Simulation summary

| Crystal | Space group | System | Theory | Bulk modulus K [GPa] |
|---|---|---|---|---|
| Ta3B8 | C2/m | - | DFT (r2SCAN) | 278 |
| Rb2LaNb2O7Cl | P4/mmm | - | DFT (r2SCAN) | 61 |
| Ce3V2N7 | I4/mmm | - | DFT (r2SCAN) | 216 |
| ThCN | C2/c | - | DFT (r2SCAN) | 101 |
| Heusler GdCu2In | - | - | DFT (PBE) | 81 |
| Ti2NiAl7 | I4/mmm | - | DFT (r2SCAN) | 122 |
| GdRu2Si2 | I4/mmm | - | DFT (r2SCAN) | 155 |
| Be2 Ga2 Lu1 Sc1 | P3m1 | - | DFT (r2SCAN) | 94 |
| Ag1 Cl3 Ni1 | R3c | - | DFT (r2SCAN) | 57 |
| PtCuGa | Imm2 | - | DFT (r2SCAN) | 182 |
| Gd1 Pt5 | P6/mmm | - | DFT (r2SCAN) | 205 |
| Se2 Th1 | Pnma | - | r²SCAN+rVV10 | 88 |
| TlSbSe2 | P-1 | - | r²SCAN+rVV10 | 24 |
| In1 Pt1 Zn2 | Cmcm | - | DFT (r2SCAN) | 80 |
| Eu1 N5 Ta4 | P63/mmc | - | DFT (r2SCAN) | 293 |
| La4 Ni1 Pt1 Sb4 | P-6m2 | - | DFT (r2SCAN) | 74 |
| Pt2 Sb1 | I4/mmm | - | DFT (r2SCAN) | 169 |
| Bi1 Cl4 Cu1 | I41/a | - | DFT (r2SCAN) | 53 |
| Au1 Mg2 | Pnma | - | DFT (PBE) | 58 |
| Au2 Cu3 O6 | C2 | - | DFT (r2SCAN) | 105 |
| As1 Cr1 Ni1 | P-62m | - | DFT (r2SCAN) | 138 |
| Nb9 Os3 Ru4 | Pm-3m | - | DFT (PBE) | 240 |
| Cs1 In1 Sn1 Te4 | I-4 | - | r²SCAN+rVV10 | 12 |
| VCoSi | Pnma | - | DFT (PBE) | 212 |
| Li1 Lu1 Tl1 | P63/mmc | - | DFT (r2SCAN) | 53 |
| Cr1 Si1 W1 | Cmcm | - | DFT (r2SCAN) | 252 |
| Au2 K2 S4 Sn1 | Fddd | - | DFT (r2SCAN) | 18 |
| Sb1 Si7 | I-42m | - | DFT (PBE) | 76 |
| Au1 Gd1 Sb1 | P63/mmc | - | r²SCAN+rVV10 | 82 |
| Nb1 S2 Sn1 | P63/mmc | - | DFT (PBE) | 71 |
| Au2 F15 Sc3 | Cmmm | - | r²SCAN+rVV10 | 44 |
| Li1 Te1 | P42/mnm | nonmagnetic calculation | r²SCAN+rVV10 | 21 |